Calculations on P63/mmc Zn(0001) on Fm-3m MgO(100) with r2SCAN+rVV10 (remark: this method failed a lab check: work of separation) yield a work of interfacial separation of 0.608 J m⁻².

With r2SCAN+rVV10, we obtain for the Ba₃Nb₂O₈(0001) [R-3m]/PbS(100) [Fm-3m] interface a work of interfacial separation of 0.513 J m⁻², a shortest interatomic distance across the interface of 2.39 Å and an interface dipole potential step ΔV of -2.17 eV.

With r2SCAN+rVV10, we obtain for the BiSe₂(10-1) [C2/m]/Sr₂PdO₃(001) [Immm] interface a work of interfacial separation of 0.586 J m⁻², a shortest interatomic distance across the interface of 2.27 Å and an interface dipole potential step ΔV of 2.44 eV.

With r2SCAN+rVV10, we obtain for the ZnSb(100) [Pbca]/Ge(100) [Fd-3m] interface a work of interfacial separation of 1.27 J m⁻², a shortest interatomic distance across the interface of 2.61 Å and an interface dipole potential step ΔV of 0.0824 eV.

Calculations on P63/mmc Co(10-10) on R-3c InF3(10-14), fit 2 with r2SCAN+rVV10 (remark: this method failed a lab check: work of separation) yield a work of interfacial separation of 1.61 J m⁻².

With r2SCAN+rVV10, we obtain for the MgCl₂(0001) [P-3m1]/Cu₃TaS₄(110) [P-43m] interface a work of interfacial separation of 0.170 J m⁻², a shortest interatomic distance across the interface of 2.39 Å and an interface dipole potential step ΔV of -0.985 eV.

With r2SCAN+rVV10, we obtain for the ScF₃(110) [Pm-3m]/BaSnF₆(01-12) [R-3] interface a work of interfacial separation of 0.944 J m⁻², a shortest interatomic distance across the interface of 2.09 Å and an interface dipole potential step ΔV of 1.64 eV.

With r2SCAN+rVV10, we obtain for the Ni₃B(010) [Pnma]/Na₂Te(110) [Fm-3m] interface, lattice match 2 (remark: this method failed a lab check: work of separation) a work of interfacial separation of 1.32 J m⁻².

With r2SCAN+rVV10, we obtain for the NaMgF₃(010) [Pnma]/Bi₂TeO₆(010) [Cmce] interface, lattice match 2 a work of interfacial separation of 1.48 J m⁻², a shortest interatomic distance across the interface of 2.03 Å and an interface dipole potential step ΔV of -0.970 eV.

With r2SCAN+rVV10, we obtain for Fm-3m BaO(100) on I-42d CuAlSe2(101) a work of interfacial separation of 0.730 J m⁻², a shortest interatomic distance across the interface of 1.71 Å and an interface dipole potential step ΔV of -1.71 eV.

Calculations on the NiSi₂(111) [Fm-3m]/ZnS(111)A [F-43m] interface, lattice match 2 with r2SCAN+rVV10 (remark: this method failed a lab check: work of separation) yield a work of interfacial separation of 1.13 J m⁻².

Calculations on the Ca(111) [Fm-3m]/Ac(111) [Fm-3m] interface with r2SCAN+rVV10 yield a work of interfacial separation of 1.28 J m⁻², a shortest interatomic distance across the interface of 3.97 Å and a V_CPD of -0.103 eV.